1. SiH3Cl adsorbed on Si-terminated CoSi2(111) precovered with 3.4 acac per nm², 1.49 nm² cell, acac: acetylacetonate: rev-vdW-DF2 (remark: the layer has a lower arrangement that the search missed) longest intra-adsorbate Si-H bond length 1.49 Å, Si–Cl bond length in the adsorbate 2.08 Å
2. amorphous 2:1:3 indium-gallium-zinc oxide, Zn atom (bonded to 4 O; 3.81 Å from the defect) at two interstitial H from a split H2 (charge 0; as one H on metal and a hydroxyl; the metals nearest to either H are Zn at 1.7 Å, Zn at 1.8 Å, Zn at 2.2 Å, In at 2.6 Å and In at 2.8 Å): r²SCAN (remark: not checked against measurements; a learned potential made the glass; with the core hole its sign may differ) ΔEB(Zn 1s, initial state) with respect to the pristine-film Zn average 0.10 eV, defect-induced initial-state shift in the Zn 1s binding energy of the same atom -0.02 eV